First-principles data

formula & symmetry & case & method & remark & result \\
\hline
4H-silicon carbide & - & sulfur–vacancy defect pair (S$_{\mathrm{C}}$–Vac$_{\mathrm{C}}$), 4H polytype, charge +2, Cs symmetry, atom: the defect's S, with 4 Si as neighbours & r2SCAN & - & Einstein frequency along the stiffest axis (all other atoms fixed) 406 1/cm; Einstein-oscillator wavenumber ν̃_E for one atom vibrating along its second-stiffest axis in an otherwise rigid lattice 402 1/cm; lowest principal Einstein frequency of the atom with the rest of the lattice held fixed 338 1/cm \\
zinc-blende ZnSe & #216 & lithium–hydrogen defect pair (Li$_{\mathrm{Zn}}$–H$_{\mathrm{i}}$), charge 0, C3v symmetry, atom: the defect's H, with 1 Se as neighbours & r2SCAN & the cell may be too small & Einstein frequency along the stiffest axis (all other atoms fixed) 2376 1/cm; Einstein-oscillator wavenumber ν̃_E for one atom vibrating along its second-stiffest axis in an otherwise rigid lattice 397 1/cm; lowest principal Einstein frequency of the atom with the rest of the lattice held fixed 395 1/cm \\
wurtzite aluminum nitride & #186 & oxygen–vacancy defect pair (O$_{\mathrm{N}}$–Vac$_{\mathrm{N}}$), charge -1, Cs symmetry, atom: the defect's O, with 3 Al as neighbours & HSE06 at r2SCAN's lattice & - & Einstein frequency along the stiffest axis (all other atoms fixed) 604 1/cm \\
rhombohedral LaAlO3 & R-3c & N on O's site next to a vacancy of O, charge +3, C1 symmetry, atom: the defect's N, with 1 O, 2 Al and 4 La as neighbours & r2SCAN & - & Einstein frequency along the stiffest axis (all other atoms fixed) 645 1/cm; Einstein-oscillator wavenumber ν̃_E for one atom vibrating along its second-stiffest axis in an otherwise rigid lattice 488 1/cm; lowest principal Einstein frequency of the atom with the rest of the lattice held fixed 294 1/cm \\
hexagonal lanthanum oxide & #164 & oxygen–oxygen defect pair (O$_{\mathrm{i}}$–O$_{\mathrm{i}}$), charge -2, at a 6-fold site of O, C1 symmetry, atom: the defect's O nearest to La, with 6 La and 6 O as neighbours & r2SCAN & - & Einstein frequency along the stiffest axis (all other atoms fixed) 393 1/cm; Einstein-oscillator wavenumber ν̃_E for one atom vibrating along its second-stiffest axis in an otherwise rigid lattice 379 1/cm; lowest principal Einstein frequency of the atom with the rest of the lattice held fixed 311 1/cm \\
diamond cubic silicon & #227 & sulfur–nickel defect pair (S$_{\mathrm{Si}}$–Ni$_{\mathrm{i}}$), charge 0, Cs symmetry, atom: the defect's S, with 1 Ni and 3 Si as neighbours & r2SCAN & - & Einstein frequency along the stiffest axis (all other atoms fixed) 355 1/cm; Einstein-oscillator wavenumber ν̃_E for one atom vibrating along its second-stiffest axis in an otherwise rigid lattice 227 1/cm; lowest principal Einstein frequency of the atom with the rest of the lattice held fixed 204 1/cm; largest wavenumber from the one-atom partial Hessian (rest of the 64-site supercell frozen, one k-point) 350 1/cm \\
zinc-blende indium phosphide & - & nitrogen–silicon defect pair (N$_{\mathrm{P}}$–Si$_{\mathrm{In}}$), charge +1, C3v symmetry, atom: the defect's Si, with 1 N and 3 P as neighbours & r2SCAN & - & Einstein frequency along the stiffest axis (all other atoms fixed) 417 1/cm; Einstein-oscillator wavenumber ν̃_E for one atom vibrating along its second-stiffest axis in an otherwise rigid lattice 328 1/cm; lowest principal Einstein frequency of the atom with the rest of the lattice held fixed 328 1/cm \\
monoclinic zirconia & - & tantalum–hydrogen defect pair (Ta$_{\mathrm{Zr}}$–H$_{\mathrm{i}}$), charge -1, C1 symmetry, atom: the defect's H, with 1 Ta, 3 O and 1 Zr as neighbours & r2SCAN & - & Einstein frequency along the stiffest axis (all other atoms fixed) 1723 1/cm; Einstein-oscillator wavenumber ν̃_E for one atom vibrating along its second-stiffest axis in an otherwise rigid lattice 1241 1/cm; lowest principal Einstein frequency of the atom with the rest of the lattice held fixed 935 1/cm \\
ZB gallium arsenide & - & nitrogen–tin defect pair (N$_{\mathrm{As}}$–Sn$_{\mathrm{Ga}}$), charge 0, C3v symmetry, atom: the defect's N, with 3 Ga and 1 Sn as neighbours & r2SCAN & - & Einstein frequency along the stiffest axis (all other atoms fixed) 459 1/cm; Einstein-oscillator wavenumber ν̃_E for one atom vibrating along its second-stiffest axis in an otherwise rigid lattice 458 1/cm; lowest principal Einstein frequency of the atom with the rest of the lattice held fixed 271 1/cm \\
diamond-cubic Ge & Fd-3m & Bi on Ge's site next to C on Ge's site, at the measured lattice, charge +1, C3v symmetry, atom: the defect's C, with 3 Ge and 1 Bi as neighbours & r2SCAN & - & Einstein frequency along the stiffest axis (all other atoms fixed) 513 1/cm; Einstein-oscillator wavenumber ν̃_E for one atom vibrating along its second-stiffest axis in an otherwise rigid lattice 512 1/cm; lowest principal Einstein frequency of the atom with the rest of the lattice held fixed 456 1/cm \\
rock-salt magnesium oxide & - & nitrogen–nitrogen defect pair (N$_{\mathrm{O}}$–N$_{\mathrm{O}}$), charge +3, C2v symmetry, atom: one of the defect's two N, with 1 N and 6 Mg as neighbours & r2SCAN & - & Einstein frequency along the stiffest axis (all other atoms fixed) 1327 1/cm; Einstein-oscillator wavenumber ν̃_E for one atom vibrating along its second-stiffest axis in an otherwise rigid lattice 409 1/cm; lowest principal Einstein frequency of the atom with the rest of the lattice held fixed 325 1/cm \\
monoclinic hafnium oxide & - & sulfur incorporated on the oxygen sublattice (S$_{\mathrm{O}}$), charge -1, at a 3-fold site of O, C1 symmetry, atom: the defect's S, with 3 Hf and 5 O as neighbours & HSE06 at r2SCAN's lattice & - & Einstein frequency along the stiffest axis (all other atoms fixed) 516 1/cm \\